Simulation summary

amorphous In-Ga-Zn oxide (In:Ga:Zn = 1:4:1), H atom (neighbours Zn at 1.67 Å (which has 3 O), Zn at 2.05 Å (4 O), In at 2.15 Å (5 O); nearest O at 2.60 and 2.61 Å) at an O vacancy holding one H (charge 0; as H on metal; the missing O was bonded to 1 In, 1 Ga and 2 Zn; nearest metals Zn at 1.7 Å, Zn at 1.9 Å, Ga at 2.2 Å, In at 2.4 Å and Ga at 3.5 Å)
functional: r2SCAN
remark: a learned potential made the glass; this form is never the stable one in HSE06
net s spin on the atom (in its PAW sphere): 0.001 electrons

the reaction Ni(CH3N(CH2)CH2CH2N(CH3)CH3)* → Ni* + CH3N(CH2)CH2CH2N(CH3)CH3* on Al/Ni-terminated NiAl(110)
functional: RPBE//rev-vdW-DF2
remark: the saddle has no imaginary mode on a rigid slab; DFT didn't follow the whole path
activation barrier from the adsorbed reactant: 1.12 eV

rutile SnO2 (P42/mnm), interstitial Fe, charge +3, 5 unpaired electrons, no free-carrier scattering, 1e20 defects/cm³, averaged over directions
functional: HSE06 (partly with r2SCAN force constants) + T-matrix and Boltzmann transport
remark: the same calculation in r2SCAN missed its lab check on dopants that give free carriers; the defect's scattering is probably a little low; leaves out scattering by the defect's spin or reorientation
lattice thermal conductivity at 300 K (free paths limited by boundaries to 20 nm): 8.60 W/(m K)
lattice thermal conductivity at 300 K (free paths limited by boundaries to 100 nm): 13.5 W/(m K)
lattice thermal conductivity at 300 K (free paths limited by boundaries to 1000 nm): 19.9 W/(m K)

CH₃CCH_ads → CH₃CC_ads + H_ads on aluminum-terminated RuAl(100)
functional: harmonic transition-state theory on rev-vdW-DF2
remark: this method missed its lab check on barriers; the program warned about an electronic state
log10 of the forward rate constant in s⁻¹ (200 °C): 4.8
log10 of the forward rate constant in s⁻¹ (300 °C): 6.3
log10 of the forward rate constant in s⁻¹ (400 °C): 7.3